DFT results

Mo5Si3 (pentamolybdenum trisilicide) (C2/c), Li_Si (next to 8 Mo and 2 Si), 1 of 12 replaced by DFT-HSE06 => density of states within about 0.4 eV of the Fermi level 0.442 states/eV per atom
PdNiCuSn (I-4m2), Ga substituting for Sn, 1 in 8 by r2SCAN+rVV10 => density of states within about 0.4 eV of the Fermi level 0.396 states/eV per atom
W6Mo (Fmmm) by vdW-DF3-opt2 => density of states within about 0.4 eV of the Fermi level 0.543 states/eV per atom
SrLaAuIn (F-43m), La_In^×, 32-atom supercell by DFT-HSE06 => density of states within about 0.4 eV of the Fermi level 0.545 states/eV per atom
V3Mo5 (P4/mmm), Ti_V (site 1 of 2), 1 of 12 replaced by DFT-HSE06 => density of states within about 0.4 eV of the Fermi level 0.511 states/eV per atom
Ta7VCr2Mn2 (I4mm) by DFT-r2SCAN => density of states within about 0.4 eV of the Fermi level 0.752 states/eV per atom, energy of mixing from V4CrMn and Ta4CrMn in the P4/mmm structure 26.55 meV/atom
VNbO4 (Pbcn) by DFT-r2SCAN => density of states within about 0.4 eV of the Fermi level 0.218 states/eV per atom, spin polarisation near the Fermi level 98.93 %, largest spin moment on one atom 1.524 μB
RhSn2 (I4/mcm), Zr_Rh, 1 of 8 replaced by DFT-r2SCAN => density of states within about 0.4 eV of the Fermi level 0.404 states/eV per atom
VWTaC3 (P3m1), Ti substituting for V, 1 in 4 by DFT (LDA) => density of states within about 0.4 eV of the Fermi level 0.442 states/eV per atom
Mo2NiAl5 (P4/mmm) by DFT-HSE06 => density of states within about 0.4 eV of the Fermi level 0.370 states/eV per atom
MgPtCu4 (F-43m), V_Pt^×, 24-atom supercell by HSE12 => density of states within about 0.4 eV of the Fermi level 0.272 states/eV per atom
La3TlC (Pm-3m), V_La^×, 35-atom supercell by DFT-HSE06 => density of states within about 0.4 eV of the Fermi level 0.558 states/eV per atom
Zn2Sn2BiAsSb2 (P1) by DFT-PBEsol => density of states within about 0.4 eV of the Fermi level 0.079 states/eV per atom, energy of mixing from ZnSnAsSb and ZnSnBiSb in the Cc structure 7.292 meV/atom
Y2PdGa7 (P-4m2), Cd_Ga (site 2 of 5), 1 of 28 replaced by r2SCAN+rVV10+SOC => density of states within about 0.4 eV of the Fermi level 0.274 states/eV per atom
MoNi2Si2 (P4/mbm), neutral Si-on-Mo antisite, 30-atom cell by DFT-HSE06 => density of states within about 0.4 eV of the Fermi level 0.182 states/eV per atom
Ca2Ga4SnGe (Cmmm) by OFR2 => density of states within about 0.4 eV of the Fermi level 0.434 states/eV per atom
TiNbC (R-3m), neutral Ti vacancy, 24-atom cell by DFT-r2SCAN => density of states within about 0.4 eV of the Fermi level 0.588 states/eV per atom
Ge8SiC (Imm2) by HISS => density of states within about 0.4 eV of the Fermi level 0.013 states/eV per atom
Hf3Se4Te2 (P3m1), neutral Se vacancy (site 1 of 4), 36-atom cell by TM => density of states within about 0.4 eV of the Fermi level 0.310 states/eV per atom
TiWN2 (P3m1) by DFT-PBEsol => density of states within about 0.4 eV of the Fermi level 0.576 states/eV per atom
Zr8C5N3 (R-3m), S_C (site 2 of 3), 1 of 10 replaced by DFT-r2SCAN => density of states within about 0.4 eV of the Fermi level 0.253 states/eV per atom
Ru6IrAg (P4/mmm), V_Ir^×, 32-atom supercell by v2-sregTM => density of states within about 0.4 eV of the Fermi level 1.343 states/eV per atom
ordered Mg1.5Zn1.5La (R3m), V_Zn^× (site 1 of 3), 32-atom supercell by DFT-PBEsol => density of states within about 0.4 eV of the Fermi level 0.487 states/eV per atom
Hf2ZrNbN4 (P-6m2) by HSEsol => density of states within about 0.4 eV of the Fermi level 0.278 states/eV per atom
La2PtCu3Al4 (P-4m2), Cd_Al (site 2 of 3), 1 of 16 replaced by r2SCAN+SOC => density of states within about 0.4 eV of the Fermi level 0.610 states/eV per atom
Ir3Co4 (P-1) by DFT-PBEsol => density of states within about 0.4 eV of the Fermi level 1.368 states/eV per atom, spin polarisation near the Fermi level -6.09 %, shear modulus (Hill average) 176.8 GPa, Young's modulus (Hill average) 442.3 GPa, largest spin moment on one atom 1.443 μB, Poisson's ratio (Hill average) 0.251
Co3CuS8 (R-3) by DFT (LDA) => density of states within about 0.4 eV of the Fermi level 0.571 states/eV per atom
CaLaRh2 (P4/mmm) by DFT-r2SCAN => density of states within about 0.4 eV of the Fermi level 0.409 states/eV per atom
ZrTi4NbN6 (P3m1), Zr_Nb^×, 48-atom supercell by vdW-DF2 (remark: doubtful: the cells may differ in a second way, such as a distortion that only some of them made, so their differences needn't come from the stated change) => density of states within about 0.4 eV of the Fermi level 0.425 states/eV per atom
SnGe2 (Cm), As_Ge (site 6 of 8), 1 of 24 replaced by DFT (LDA) => density of states within about 0.4 eV of the Fermi level 0.165 states/eV per atom
NbRu2Pt (P4/mmm), neutral Pt vacancy, 32-atom cell by DFT-r2SCAN => density of states within about 0.4 eV of the Fermi level 0.768 states/eV per atom
Hf3VS2Se6 (Cm), Vac_Hf^× (next to 1 S and 5 Se), 36-atom supercell by r2SCAN+D3(BJ) => density of states within about 0.4 eV of the Fermi level 0.424 states/eV per atom, spin polarisation near the Fermi level 21.40 %, net spin moment of the cell 4.247 μB, largest spin moment on one atom 1.201 μB